Computed values

According to PBEsol, Zn substituting for Al (next to 4 Co and 4 Ti) in TiTaCo2Al4 (P4mm) (25% Zn) has a density of electronic states g(E) within roughly 0.4 eV on either side of the Fermi level of 0.723 states/eV per atom.
At the r²SCAN level, the (110) surface plane of Sc-Hf-Cu compound Sc4HfCu5 (P4/mmm) (9.0 Å thick film) shows a density of electronic states g(E) within roughly 0.2 eV on either side of the Fermi level of 0.917 states/eV per atom.
At the PBEsol level, v_Ti[0] (13-fold site) in HfTi3N (hafnium titanium nitride) (Pmn21) (supercell size: 30 atoms) shows a density of electronic states g(E) within roughly 0.4 eV on either side of the Fermi level of 0.910 states/eV per atom.
According to HISS, Mo_W (next to 8 V and 6 W) in Ta-V-W compound TaV2W3 (P4/mmm) (substituted fraction x = 1/12) has a density of electronic states g(E) within roughly 0.4 eV on either side of the Fermi level of 0.693 states/eV per atom.
At the HSE06 level, Ca_i[0] in Ca-Pt-Ag-Ga compound Ca2Pt4AgGa3 (P-4m2) (40-atom supercell, elemental reference states) (remark: doubtful: it includes the strain energy of another functional's geometry) shows a defect formation energy of 1.41 eV.
At the rMS-RPBEl level, Si_i[0] in ordered Ge2.75Si0.25C (Pm) (48-atom supercell, elemental reference states) (remark: doubtful: it includes the strain energy of another functional's geometry) shows a defect formation energy of 2.92 eV.
At the HISS level, Ba7CaPb16 (Pm) shows a ΔE_mix vs. Pnma BaPb2 and Pnma CaPb2 of -0.285 meV atom⁻¹.
At the SCAN+rVV10 level, the (100) surface plane of RuNbO4 (ruthenium niobium oxide) (P-421m) (9.6 Å thick film) (remark: doubtful: it includes the strain energy of another functional's geometry) shows a surface energy per unit area of 1.69 J/m².
According to MS-B86bl, the (001) surface plane of Hf-In compound HfIn2 (I41/amd) (13.4 Å thick film) has a theoretical Eg of 0.00 eV.
At the r²SCAN level, the (10-10) surface plane of Sc-Pt-In compound Sc3Pt4In (R-3m) (4.0 Å thick film) shows an E_vac − EF of 3.49 eV.
At the GFN1-xTB (tight binding) level, Cu_Mg in MgTi2O4 (magnesium titanium oxide) (I41/amd) (substituted fraction x = 1/4) shows a density of electronic states g(E) within roughly 0.4 eV on either side of the Fermi level of 1.083 states/eV per atom.
At the r²SCAN level, v_Ba[0] in Ba-Pt-Ni compound BaPt3Ni2 (P6/mmm) (supercell size: 36 atoms) shows an avg. 1NN radial relaxation around the defect (+ outward, − inward) of -0.063 Å and a largest displacement of a host atom of 0.202 Å.
At the PBEsol level, Te_S[0] in Cd4SSe2Te (Amm2) (32-atom supercell, elemental reference states) shows a defect formation energy of 0.43 eV.
At the rSCAN level, HfTiV2O8 (hafnium titanium vanadium oxide) (Pm) shows a net magnetic moment μ of 0.17 μB per atom.
At the HISS level, the (100) surface plane of La2FeAlO6 (lanthanum iron aluminum oxide) (I4/m) (10.8 Å thick film) (remark: not the ground state) shows a VBM depth below vacuum of 7.19 eV.
According to PBEsol, a (010) surface slab of Fe2C (iron carbide) (film thickness ~10 Å) has a length of lattice vector a of 4.441 Å, a b of 4.842 Å, an average distance from each atom to its closest neighbor of 1.884 Å and a height difference Δz between the highest and lowest atoms of 9.093 Å.
According to r2SCAN+D3(BJ)-ATM, In4N3As (11-20) (P3m1) (5.5 Å thick film) (remark: doubtful: it includes the strain energy of another functional's geometry) has a surface energy per unit area of 1.00 J/m².
According to PBEsol, Zr_Hf (next to 6 N) in Hf2VCN2 (P3m1) (substituted fraction x = 1/8) (remark: doubtful: the cells may differ in a second way, such as a distortion that only some of them made, so their differences needn't come from the stated change) has a density of electronic states g(E) within roughly 0.4 eV on either side of the Fermi level of 0.368 states/eV per atom.
At the sX-LDA level, Na5InO4 (sodium indium oxide) (Pmmn) shows a theoretical direct gap Eg,dir of 2.943 eV.
At the MACE-MPA-0 (machine-learned potential) level, Zr3NO (R-3) shows a ΔEf of -1.79 eV atom⁻¹.
At the LDA level, the (100) surface of RbAgO2 (Cmcm) (4.6 Å film) (remark: doubtful: it includes the strain energy of another functional's geometry) shows a surface energy per unit area of 0.21 J/m².
At the r²SCAN level, Zn3SSe2 (Cc) shows a theoretical Eg of 2.10 eV.
At the r2SCAN+rVV10 level, Pt3B2 (platinum boride) (R-3c) shows a theoretical Eg of 0.00 eV.
According to HSE06, inverse trirutile WV2O6 (100) (7.0 Å thick film) (remark: doubtful: it includes the strain energy of another functional's geometry) has a surface energy per unit area of 1.21 J/m².
According to TASK, RbScIn2Cl6 (R3) has a theoretical largest gap near EF of 3.635 eV and a theoretical occupied-unoccupied gap of 3.635 eV.
According to SOGGA, Ge_Al (next to 1 Ni and 7 Ru) in Ru-Ni-Al compound Ru6NiAl7 (R-3) (substituted fraction x = 1/14) has a density of electronic states g(E) within roughly 0.4 eV on either side of the Fermi level of 0.653 states/eV per atom.
At the r2SCAN+D3(BJ)-ATM level, GaAlNP (Pmc21) shows a hole eff. mass (directional harmonic avg.) of 0.472 m0.
According to PBEsol, Fr3CsCuBr3 (francium cesium copper bromide) (Amm2) has a mean clamped-ion dielectric constant of 3.206 and a long-wavelength index of refraction (isotropic average) of 1.791.
At the PET-OMAD-S (machine-learned potential) level, the Ca-Au-Bi compound CaAuBi2 (I4/mmm) shows a volume per atom of 25.8 Å³/atom.
At the HSE06 level, NbVMoAl (Ama2) (remark: doubtful: it includes the strain energy of another functional's geometry) shows a ΔEf of -0.20 eV atom⁻¹.
According to r²SCAN, the (100) surface plane of MgPbSe2 (magnesium lead selenide) (C2/m) (16.2 Å thick film) has a conduction band minimum below the vacuum level of 3.21 eV.
Measurements on Bi2Se3 (R-3m) find a = 4.14 Å. At the r2SCAN+D3(BJ) level, rhombohedral Bi2Se3 shows a length of lattice vector a of 4.143 Å and a c lattice constant of 29.30 Å.